First-principles data

crystal & space group & method & result \\
\hline
Al$_2$Hf$_4$CN & P$\bar{3}$m1 & PET-OMat-S (machine-learned potential) & modulus of rigidity (Hill average) 94.41 GPa; E$_{VRH}$ 231.8 GPa; elastic stiffness coefficient c$_{11}$ 264.3 GPa; elastic stiffness coefficient c$_{12}$ 66.93 GPa; elastic stiffness coefficient c$_{13}$ 90.87 GPa; elastic stiffness coefficient c$_{33}$ 249.3 GPa \\
Nb$_5$HfN$_6$ & P$\bar{3}$1m & PBE & D(E) averaged from about 0.4 eV below to about 0.4 eV above E$_F$ 0.367 states/eV per atom \\